Simulation summary

crystal  space group  case  functional  remark  result
hydroxylated wurtzite ZnO(10-10), with 3.0 terminal OH, 3.0 bridging OH and 3.0 H2O per nm²  -  surface O atom (bonded to H and Zn, and to Zr of the adsorbate; donating an H bond to O; level with the adsorbate-free surface's top heavy atom) beside the adsorbed product of the step O-H* + Zr(NMe2)4 → O-Zr(NMe2)3* + HNMe2, coverage 0.75 per nm²  PBEsol ΔSCF on r2SCAN+rVV10 geometries  its lab check passed, but had no case like this; the product may have lower forms  BE(O 1s) relative to E$_{vac}$ of the surface prior to adsorption (single-line experimental calibration) 535.47 eV; O 1s relative binding energy (substrate line set to zero) 0.43 eV
bare Ru(10-10) following hydrogen adsorption, 4.4 × 10¹⁴ cm⁻² H added  -  reaction 1/2 H2(g) → H(surface), lateral cell area of 0.92 nm²  RPBE//r2SCAN+rVV10  r2SCAN+rVV10 missed its lab check; its electronic state is in doubt; r2SCAN+rVV10's magnetism here may be an artefact  mean differential reaction energy over the range from zero to this coverage -0.43 eV; avg. reaction energy, initial coverage 2.2 nm⁻², final coverage as stated -0.44 eV
polar orthorhombic (Pca21) ZrO2 with Ge on 6.25% of the cation sites and Sn on 6.25% of the cation sites  -  stress-free, one quasi-random Zr28Ge2Sn2O64 cell, uniform polarization reversal with oxygen crossing the cation planes, through Pbcm  HSE06 on r2SCAN+rVV10 geometries  not checked against measurements  transition-state energy for polarization switching, relative to the initial polar state 186.9 meV per formula unit
tungsten carbide  No. 187  Rh$_{\mathrm{W}}$ defect  RPBE on r2SCAN geometries  not checked against measurements  dissolution energy of Rh with elemental bulk Rh and W as reference states 2.11 eV
the reaction Co(Me-amd)2* → Co(CH3NC(CH3)NCH2)(Me-amd)* + H* on Co/Si-terminated CoSi(100) precovered with 2.6 N(CH3)2 per nm²  -  1.56 nm² cell, Me-amd: N,N'-dimethylacetamidinate  r2SCAN+rVV10//rev-vdW-DF2  the same calculation in rev-vdW-DF2 missed its lab check on clean surfaces' barriers; the clean surface was searched harder than the layer; the slab's lower magnetic state isn't used; may be bound too weakly, as this method favours another spin; it binds differently on the clean surface  E$_{TS}$(covered) − E$_{TS}$(clean), both relative to the gas phase 2.34 eV
a-InGaZnO (In:Ga:Zn = 1:4:1)  -  O atom (bonded to 1 In and 2 Ga; 3.14 Å from the defect) at an O vacancy (charge 0; the missing O was bonded to 2 Ga and 1 Zn; nearest metals Zn at 1.3 Å, Ga at 1.5 Å, Ga at 2.9 Å, Ga at 3.2 Å and Ga at 3.3 Å)  HSE06 on r2SCAN geometries  such values missed their lab check; a learned potential made the glass; the sign means little, as η is near 1  ¹⁷O quadrupolar coupling constant C_Q 3.86 MHz
cubic diamond (carbon)  -  Mg$_{\mathrm{C}}$-N$_{\mathrm{C}}$ complex, charge state +1, S = 1, approximately C_3v symmetry  HSE06  such values missed their lab check; not corrected for spin contamination  spin-spin contribution to the zero-field splitting D 2272 MHz; magnitude of the transverse zero-field splitting from dipolar spin-spin coupling alone 0.00 MHz
one F atom replacing one O atom in amorphous In-Ga-Zn oxide (In:Ga:Zn atomic ratio 10:1:1)  -  oxygen site, original nearest neighbors: Zn 2.03 Å, In 2.13 Å, In 2.16 Å, In 2.37 Å  HISS  a learned potential made the glass; not checked against measurements; one site in one model; includes a lasting rearrangement of the glass  Fermi level, counted upwards from the conduction band minimum, at which the ion takes two electrons and parts into a neutral O vacancy and a distant ion (charge +1) 0.31 eV
amorphous phase of InGaZnO$_{4}$ (3 K/ps quench)  -  O atom (bonded to 1 In and 2 Ga; 3.24 Å from the defect) at an O vacancy holding one H (charge -1; as H on metal; the missing O was bonded to 2 In and 1 Zn; nearest metals In at 1.8 Å, In at 1.9 Å, Zn at 2.2 Å, Ga at 3.3 Å and Zn at 3.5 Å)  HSE06 on r2SCAN geometries  such values missed their lab check; a learned potential made the glass; it may ionize in a larger cell; metals trap two of the electrons, and in HSE06 such forms are almost never as stable as charge +1  ¹⁷O quadrupolar coupling constant C_Q 5.39 MHz
HfZrO4  Pc  La on Hf's site next to Ti on Hf's site, polar orthorhombic phase, Hf and Zr in alternate (001) planes, charge 0, spin 1/2, about C1 symmetry, nucleus: O with 1 Hf at 2.13 Å, 1 Ti at 2.16 Å, 1 O at 2.23 Å and 1 Zr at 2.26 Å, with the most spin  HSE06  a lower, rearranged state exists  principal component of A(¹⁷O) with the smallest absolute value 33.8 MHz; ¹⁷O HFC principal value A$_{ii}$ (second largest in magnitude) 36.1 MHz; largest-magnitude principal value of the ¹⁷O hyperfine tensor -258 MHz; core spin-polarisation contribution to A$_{iso}$(¹⁷O) 84.7 MHz
zircon-type hafnium silicate  -  Mn$_{\mathrm{Hf}}$ defect, charge -1, spin 2, about C2v symmetry, nucleus: Hf with 8 O at 2.01 to 2.28 Å, 3.64 Å from the atom with the most spin, mean of 2 alike  HSE06  hardly checked against measurements for such a metal; the isotropic part lacks core polarization  A$_{iso}$(¹⁷⁷Hf) 0.62 MHz; ¹⁷⁷Hf anisotropic hyperfine parameter b (A∥ = a + 2b) 0.12 MHz
α-cristobalite SiO2(101) with 4.9 single silanols per nm²  -  band of the Si-O stretch of OH bonded to Al and Si (one mode per cell) at the reacting site before the step Al-O-H* + HfCl4 → Al-O-HfCl3* + HCl (earlier: AlMe3 monomer binds at O-H and loses Me as CH4, then H2O replaces the grafted group's Me with OH, releasing CH4 (twice)), 1.6 nm² cell  r2SCAN+rVV10  less sure, as it couples to atoms that were held  contribution of the assigned motion to the band 80 %
an extra Co atom in amorphous Ta2O5  -  charge 0, mean over cells  DD-PBE0 on r2SCAN geometries  not checked against measurements; a learned potential made the glass; charge or spin leaves the guest in some cells; an electronic state is unsure  energy barrier to migrate 10 Å from the most stable site 0.94 eV
SiO$_{2}$-covered 4H-SiC(11-20)  -  O vacancy with added H (charge +1; 0.7 Å into the amorphous SiO2 from the interface; nearest its centre are H at 1.2 Å, O at 1.3 Å and Si at 1.6 Å) in a stack  PBEsol on HSE06 geometries  atoms' shifts narrowly missed their lab check; one small model of the interface; the passivant doesn't stay bonded at the defect  initial-state shift in the 1s binding energy of one carbon atom caused by the defect centered 3.7 Å away 0.66 eV; initial-state shift in the 1s binding energy of one oxygen atom caused by the defect centered 3.9 Å away 0.86 eV; initial-state shift in the 1s binding energy of one oxygen atom caused by the defect centered 4.0 Å away 0.55 eV; initial-state shift in the 2p binding energy of one silicon atom caused by the defect centered 4.0 Å away 0.52 eV; initial-state shift in the 2p binding energy of one silicon atom caused by the defect centered 4.1 Å away 0.62 eV; initial-state shift in the 1s binding energy of one oxygen atom caused by the defect centered 4.4 Å away 0.66 eV
the aqueous reaction HF + Si(OH)3(Ge(SiH3)3) → SiF(OH)3 + GeH(SiH3)3  -  undissociated molecules at 1 mol/L in pure water, no explicit solvent  r2SCAN-D4/SMD//B3LYP-D4  checked against only a few measurements; the continuum hydrates HF too weakly  ΔG at 25 °C -133.9 kJ mol⁻¹
α-Al2O3  R-3c  Cd on Al's site, charge +1, spin 1, about C3 symmetry, nucleus: Cd with 6 O at 2.04 to 2.15 Å, part of the defect, 2.15 Å from the atom with the most spin  PBEsol on HSE06 geometries  -  Voronoi spin population of the atom 0.245 electrons
an O vacancy in amorphous In-Sn-Zn oxide (In:Sn:Zn = 1:1:1)  -  20 sampled sites that can trap electrons, Fermi level at the conduction band minimum  HSE06 (relaxed in HSE06)  a learned potential made the glass; not checked against measurements  proportion of sites with a stable charge of +2 75 %; proportion of sites with a stable charge of 0 25 %
an O vacancy near the interface of Al2O3 on Ga-terminated GaAs(001)  -  4.7 Å into the amorphous Al2O3 from interface 2, the lower cation-terminated (001) face of GaAs against Al2O3, at a site bonded to 4 Al  HISS  one site in one model; one charge is only metastable; includes a wider rearrangement of the stack; not converged with the cell's size; a lower structure may be missing; the same calculation in HSE06 missed its lab check  +2/+1 CTL relative to the GaAs VBM 1.93 eV
tantalum diboride  No. 191  Fe diffusing by the vacancy mechanism, substituting for Ta, as a complex with a vacant Ta site  PBEsol on r2SCAN geometries  not checked against measurements  E$_{b}$(solute–vacancy), with E$_{b}$ > 0 for attraction -0.08 eV
a-InGaZnO (In:Ga:Zn = 3:2:1)  -  O atom (bonded to 1 In, 2 Ga and 1 Zn; 2.46 Å from the defect) at an O vacancy holding one H (charge -1; as H on metal; the missing O was bonded to 2 In, 1 Ga and 1 Zn; nearest metals Ga at 1.9 Å, Zn at 2.1 Å, In at 2.2 Å, In at 2.4 Å and In at 3.6 Å)  HSE06 on r2SCAN geometries  such values missed their lab check; a learned potential made the glass; it may ionize in a larger cell; metals trap two of the electrons, and in HSE06 such forms are almost never as stable as charge +1  ¹⁷O quadrupolar coupling constant C_Q -2.35 MHz
ScAl7N8  Cm  interstitial Ag, an ordered alloy, with the pure elements as reservoirs  rev-vdW-DF2 with HSE06 band edges  a lower state may be missing; not checked against measurements  formation energy (E$_{F}$ = E$_{g}$/2) 5.91 eV; most stable charge state with the Fermi level at midgap 1 e
monoclinic ZrO2  P21/c  Nb on Zr's site next to Sr on Zr's site, charge -2, spin 1/2, about C1 symmetry, nucleus: O with 1 Nb at 2.04 Å and 2 Zr at 2.08 to 2.14 Å, 2.04 Å from the atom with the most spin  PBEsol on HSE06 geometries  -  isotropic part of the ¹⁷O hyperfine tensor 3.63 MHz; electron–nuclear dipolar coupling constant T for ¹⁷O (A∥ = A$_{iso}$ + 2T) -3.11 MHz; ¹⁷O nuclear quadrupole coupling e²Qq/h -1.51 MHz; Voronoi spin population of the atom 0.033 electrons
the gas-phase protolysis TaCl3I2 + HI → TaCl2I3 + HCl  -  -  transition-state theory with Eckart tunneling on PW6B95-D3(BJ)//ωB97X-D3(BJ)  the same calculation in ωB97M-V missed its lab check on rates  log10(k$_{∞}$/cm³ molecule⁻¹ s⁻¹) at 100 °C -17.2; log10(k$_{∞}$/cm³ molecule⁻¹ s⁻¹) at 200 °C -16.5; log10(k$_{∞}$/cm³ molecule⁻¹ s⁻¹) at 300 °C -16.0; log10(k$_{∞}$/cm³ molecule⁻¹ s⁻¹) at 400 °C -15.6
GaAl3P4  P-43m  Be on Al's site, an ordered alloy, with the pure elements as reservoirs  rev-vdW-DF2 with HSE06 band edges  not checked against measurements  formation energy (E$_{F}$ = E$_{g}$/2) 0.84 eV; most stable charge state with the Fermi level at midgap -1 e
single Rh-for-Ni substitution (site depth 0.7 Å) in Ni-terminated δ-Ni$_{2}$Si(100)  -  axis convention b < a < c  RPBE on rescaled rev-vdW-DF2 geometries  the same calculation in rev-vdW-DF2 missed its lab check on pure metals  E$_{segr}$ from a like site at 3.8 Å depth to this site (negative if exothermic) 0.00 eV
gas-phase silylation Ni(tmeda)Cl2 + SiH2Cl2 → Ni(SiHCl2)(tmeda)Cl + HCl  -  tmeda: tetramethylethylenediamine  PBE0-D3(BJ)//ωB97X-D3(BJ)  not checked against measurements  ΔH$_{rxn}$ at 298 K 94.3 kJ mol⁻¹
clean, distorted cubic TaN(100) surface  -  surface N atom (bonded to 4 Ta, and to Si of the adsorbate; 0.6 Å below the adsorbate-free surface's top heavy atom) beside reacted SiCl2 (split into ClSi (on N and Ta) and Cl (on Ta)), adsorbate coverage of 0.65 per nm²  r2SCAN on r2SCAN+rVV10 geometries  the thin slab distorts; the surface is metastable, as it has a lower form; includes a rearrangement of the slab; other products may be lower  Bader atomic charge q(N) in the electronic ground state -1.89 e; QTAIM charge of N in the presence of the core hole, including the hole's charge -1.54 e
4H-silicon carbide  -  P$_{\mathrm{Si}}$-V$_{\mathrm{Si}}$ complex, hexagonal and quasi-cubic Si sites, net spin 3 μB at charge 0 and 2 μB at charge -1, metastable configuration at charge -1  DD-r2SCAN + one-dimensional multiphonon theory with HSE06 coupling  the spin is unsure; other routes probably dominate; such values missed their lab check badly, and real capture can be far faster  hole capture cross section by direct multiphonon emission at 300 K for the defect in charge state -1 2.1e-23 cm²
N on O's site with added H near the interface of amorphous SiO2 on β-Ga2O3(-201)  -  3.1 Å from interface 1 on the β-Ga$_{2}$O$_{3}$ side  HSE06  one site in one model; not checked against measurements  hydrogen binding energy (positive when bound, relative to the free atom) for a charge-conserving reaction at q = 0 4.40 eV; binding energy (positive if bound) relative to a free H atom (Fermi level at mid-gap of β-Ga2O3) 3.88 eV; binding energy (positive if bound) relative to a free H atom (Fermi level at the CBM of β-Ga2O3) 1.79 eV
near-interfacial Ag_i defect in an a-HfO$_{2}$/a-InGaZn$_{4}$O$_{7}$ stack  -  located 3.7 Å inside the amorphous InGaZn$_{4}$O$_{7}$ layer from interface 2, coordinated by 4 O at charge +5 and by 3 O + 3 Zn at charge +1  TASK  one site in one model; one charge is only metastable; the glass itself may hold the carrier; includes a wider rearrangement of the stack; involves a charge at which the stack's own anions bond to each other; the defect moves or rebonds away from this site; its depth differs with its charge  defect level (+3/+2) above E$_{V}$ of a-InGaZn$_{4}$O$_{7}$ -0.08 eV
an extra Mo atom in amorphous ZrO2  -  mean over cells' lowest sites  PBEsol on r2SCAN geometries  not checked against measurements; a learned potential made the glass; charge or spin leaves the guest in some cells  (+3/+2) level relative to the valence band maximum 2.62 eV
osmium  No. 194  freestanding 1.08-nm-thick (0001)-oriented thin film, slab of 5 atomic layers, ordered H adlayer (7.7 atoms/nm²) on the top surface, 300 K, transport along [11-20]  RPBE on rescaled r2SCAN geometries  not checked against measurements  ballistic conductance per unit width at E − E$_{F}$ = -0.2 eV 16.3 G₀/nm; ballistic conductance per unit width at E − E$_{F}$ = -0.1 eV 17.7 G₀/nm; ballistic conductance per unit width at E − E$_{F}$ = +0.1 eV 18.2 G₀/nm; ballistic conductance per unit width at E − E$_{F}$ = +0.2 eV 18.6 G₀/nm